InGaZnO4 (amorphous, quench rate = 270 K/ps), Ga atom (bonded to 4 O; 3.14 Å from the defect) at interstitial H (charge -1; as H on metal; nearest metals In at 1.8 Å, In at 2.8 Å, Zn at 3.1 Å, Ga at 3.1 Å and Zn at 3.3 Å) by r2SCAN (remark: such values missed their lab check; a learned potential made the glass; usually not the lowest form at this charge) → quadrupole coupling C_Q of ⁷¹Ga -15.1 MHz, field-gradient asymmetry η 0.38
amorphous In-Ga mixed oxide with a molar In-to-Ga ratio of 3:1, O atom (bonded to 4 In; 3.61 Å from the defect) at interstitial H (charge -1; as H on metal; nearest metals In at 1.8 Å, In at 2.0 Å, Ga at 3.3 Å, Ga at 3.4 Å and Ga at 3.5 Å) by r2SCAN (remark: such values missed their lab check; a learned potential made the glass; usually not the lowest form at this charge; includes a lasting rearrangement of the glass) → quadrupole coupling C_Q of ¹⁷O 1.84 MHz, field-gradient asymmetry η 0.15
amorphous In-Ga-Zn oxide (In:Ga:Zn = 2:1:3), O atom (bonded to 1 In and 3 Zn; 3.94 Å from the defect) at interstitial H (charge -1; as a hydroxyl; nearest metals Zn at 2.3 Å, Zn at 2.4 Å, Zn at 2.5 Å, In at 2.5 Å and Zn at 2.7 Å) by r2SCAN (remark: not checked against measurements; a learned potential made the glass; it may ionize in a larger cell; metals trap two of the electrons, and in HSE06 such forms are almost never as stable as charge +1; includes a lasting rearrangement of the glass; without the cell's charged background, about 0.2 eV higher per unit of positive charge; with the core hole its sign may differ) → initial-state O 1s binding-energy shift (relative to its element's mean in the defect-free film) 0.15 eV, initial-state O 1s binding-energy shift (relative to the same atom without the defect) 0.28 eV
monoclinic HfO2 (space group #14), molybdenum atom occupying a hafnium lattice site (MoHf), charge -3, spin 1/2, about C1 symmetry, nucleus: Mo with 5 O at 2.04 to 2.27 Å and 1 Hf at 2.74 Å, part of the defect and with the most spin by DD-PBE0 on HSE06 geometries (remark: not checked against measurements; this charge is never the stable one) → quadrupole coupling eQVzz/h of ⁹⁵Mo -4.11 MHz
gas-phase dissociation SnO(OH)⁺ (rearranged) → SnO⁺ + OH by ωB97M-V//ωB97X-D3(BJ) (remark: not checked against measurements) → dissociation energy at 0 K 2.70 eV
Ni (space group Fm-3m), in shear on (110) along [1-10], other stresses relaxed by r2SCAN (remark: not checked against measurements) → engineering shear strain at the peak stress 19 %
Rh (space group Fm-3m), Bi on Rh's site at the coherent twin boundary on (111) by r2SCAN (remark: not checked against measurements) → segregation energy (on the site nearest the fault plane, negative if bound) -0.036 eV, segregation energy (on the lowest site near the fault, negative if bound) -0.047 eV
gas-phase dissociative ionization e⁻ + SiMe3(SH) → SiMe2(SH)⁺ + CH3 + 2 e⁻ by B2GP-PLYP-D3(BJ)//ωB97X-D3(BJ) (remark: not checked against measurements) → thermochemical threshold energy at 0 K 10.01 eV